tetragonal scheelite VBiO4, (001)-oriented surface, 11.6 Å thin film; LDA; theoretical minimum direct band gap 2.096 eV
Si4C (R3m), (11-20) surface, 3.5 Å film; r²SCAN; E_vac − E_CBM 4.4 eV
MoRuNi (C2/m), (100) surface, 9.3 Å film; WC; near-Fermi-level density of states (DOS, window half-width ≈ 0.2 eV) 1.039 states/eV per atom
ilmenite-type ZnSnO3 (R-3), (0001) surface, 18.7 Å film; PBEsol; mean distance to the closest neighbouring atom 2.002 angstrom; film thickness (nucleus to nucleus) 16.59 angstrom; minimum nearest-neighbour distance 1.884 angstrom